Calculated properties

At the DFT (r2SCAN) level, Fe2Rh (Cmcm, no. 63) shows a mean Bader basin volume V_Bader of Fe of 11.1 Å^3 and a mean Bader basin volume V_Bader of Rh of 16.4 Å^3.
According to r2SCAN+rVV10, GeMn2Te4 (Pnma, no. 62) has a mean Bader basin volume V_Bader of Mn of 14.0 Å^3, a mean Bader basin volume V_Bader of Ge of 20.4 Å^3 and a mean Bader basin volume V_Bader of Te of 38.0 Å^3.
At the DFT (r2SCAN) level, Ir4NiSc5 (P4/mmm, no. 123) shows a mean Bader basin volume V_Bader of Sc of 9.7 Å^3, a mean Bader basin volume V_Bader of Ni of 19.9 Å^3 and a mean Bader basin volume V_Bader of Ir of 23.9 Å^3.
At the r2SCAN+rVV10 level, CaLa4Y3Se8 (R-3m) shows a mean Bader basin volume V_Bader of Ca of 13.3 Å^3, a mean Bader basin volume V_Bader of La of 23.7 Å^3, a mean Bader basin volume V_Bader of Y of 16.1 Å^3 and a mean Bader basin volume V_Bader of Se of 32.4 Å^3.
At the DFT (r2SCAN) level, CrPSe (P2_13, no. 198) shows a mean Bader basin volume V_Bader of Cr of 10.9 Å^3, a mean Bader basin volume V_Bader of P of 20.1 Å^3 and a mean Bader basin volume V_Bader of Se of 22.6 Å^3.
According to r2SCAN+rVV10, As3Bi4Te (Pm, no. 6) has a mean Bader basin volume V_Bader of Bi of 28.5 Å^3, a mean Bader basin volume V_Bader of As of 28.2 Å^3 and a mean Bader basin volume V_Bader of Te of 35.2 Å^3.
At the DFT (r2SCAN) level, Ni6PtRh (P4/mmm, no. 123) shows a mean Bader basin volume V_Bader of Ni of 10.4 Å^3, a mean Bader basin volume V_Bader of Rh of 14.5 Å^3 and a mean Bader basin volume V_Bader of Pt of 16.6 Å^3.
According to r2SCAN+rVV10, NiTeZn (R3m, no. 160) has a mean Bader basin volume V_Bader of Zn of 12.5 Å^3, a mean Bader basin volume V_Bader of Ni of 12.3 Å^3 and a mean Bader basin volume V_Bader of Te of 33.0 Å^3.
At the DFT (r2SCAN) level, Dy2CoGe2 (C2/m) shows a mean Bader basin volume V_Bader of Dy of 17.5 Å^3, a mean Bader basin volume V_Bader of Co of 16.0 Å^3 and a mean Bader basin volume V_Bader of Ge of 23.5 Å^3.
At the DFT (r2SCAN) level, AgPdTe2 (Pmma, no. 51) shows a mean Bader basin volume V_Bader of Ag of 19.2 Å^3, a mean Bader basin volume V_Bader of Pd of 17.8 Å^3 and a mean Bader basin volume V_Bader of Te of 28.5 Å^3.
At the DFT (r2SCAN) level, Al10Fe2Tb (Cmcm, no. 63) shows a mean Bader basin volume V_Bader of Tb of 17.0 Å^3, a mean Bader basin volume V_Bader of Fe of 26.9 Å^3 and a mean Bader basin volume V_Bader of Al of 12.9 Å^3.
At the DFT (r2SCAN) level, F4KSb (Pmmn, no. 59) shows a mean Bader basin volume V_Bader of K of 19.5 Å^3, a mean Bader basin volume V_Bader of Sb of 21.1 Å^3 and a mean Bader basin volume V_Bader of F of 15.9 Å^3.
According to DFT (r2SCAN), Al4Rh3Ru (Pmmm, no. 47) has a mean Bader basin volume V_Bader of Ru of 22.2 Å^3, a mean Bader basin volume V_Bader of Rh of 21.2 Å^3 and a mean Bader basin volume V_Bader of Al of 4.9 Å^3.
According to DFT (r2SCAN), Sc2YZn2 (Cmcm, no. 63) has a mean Bader basin volume V_Bader of Y of 18.0 Å^3, a mean Bader basin volume V_Bader of Sc of 15.7 Å^3 and a mean Bader basin volume V_Bader of Zn of 27.4 Å^3.
At the DFT (r2SCAN) level, AgAlAu3 (P2_1/c, no. 14) shows a mean Bader basin volume V_Bader of Ag of 16.7 Å^3, a mean Bader basin volume V_Bader of Au of 21.9 Å^3 and a mean Bader basin volume V_Bader of Al of 6.6 Å^3.
At the DFT (r2SCAN) level, C3O2Y8 (C2/m, no. 12) shows a mean Bader basin volume V_Bader of Y of 18.2 Å^3, a mean Bader basin volume V_Bader of C of 20.4 Å^3 and a mean Bader basin volume V_Bader of O of 15.0 Å^3.